In2NSc6 in Fm-3m, #225 | DFT (r2SCAN) | V/N: 20.3 Å3/atom
BiFe2Pd9 in I4/mmm, #139, I4/mmm ordering, 56% unlike pairs | PBEsol+DMFT | largest screened d-shell local moment in the paramagnetic phase: 3.021 Bohr magnetons | maximum short-time (τ = 0) d-shell moment: 3.120 Bohr magnetons
HfSc6Zr in Pmm2, #25 | hybrid DFT (HSE06) | DOS within ~0.2 eV of E_F: 1.254 states/eV per atom
O2Pb in I4_1/amd, #141 | hybrid DFT (HSE06) | unit-cell parameter a: 4.200 Å | unit-cell parameter c: 10.69 Å | mass density: 8.428 g/cm^3 | mean nearest-neighbour (NN) spacing: 2.153 Å; vs experiment: O2Pb (tetragonal, P42/mnm): density 9375 kg/m³ (293 K)
In2Se6Zn3 in R3, #146 | MACE-MPA-0 (machine-learned potential) (remark: without LO-TO splitting) | maximum zone-center phonon frequency (no LO-TO splitting): 212 1/cm
C50H60N4S2 in P-1, #2, at a pressure of 4 GPa | r2SCAN+D3(BJ) (remark: without LO-TO splitting) | maximum zone-center phonon frequency (no LO-TO splitting): 3245 1/cm
Hg2MgS3 in Cm, #8, atomic ordering with Cm symmetry | LAK (remark: doubtful: it includes the strain energy of another functional's geometry) | enthalpy of formation: -0.59 eV per atom
GaMnPd2 in Fm-3m, #225 | DFT (r2SCAN) | DOS within ~0.2 eV of E_F: 0.428 states/eV per atom | mean carrier speed at the Fermi energy: 7.764 10⁵ m/s | spin polarisation in the vicinity of the Fermi level: -18.07 % | largest atomic spin magnetic moment: 4.102 Bohr magnetons